Calculated properties

With LDA on r2SCAN+rVV10 geometries, we obtain for a t-ZrO<sub>2</sub> (110) slab in vacuum (P42/nmc, 6 cation layers) (Miller indices referred to a 3.6 × 3.6 × 5.2 Å cell, 1×2 surface cell, clean surfaces, symmetry-constrained) (remark: not checked against measurements) an E(parent bulk) − E(monoclinic P21/c bulk) of 54.7 meV per cation.
With one-shot HSE06 on r2SCAN+rVV10 orbitals and geometries, we obtain for a t-HfO<sub>2</sub> (112) slab in vacuum (P42/nmc, 8 cation layers) (1 adsorbed H<sub>2</sub>O per face per 36 Å² surface unit cell, indices based on a 3.6 × 3.6 × 5.2 Å unit cell) (remark: not checked against measurements) an E(parent bulk) − E(monoclinic P21/c bulk) of 155.5 meV per cation.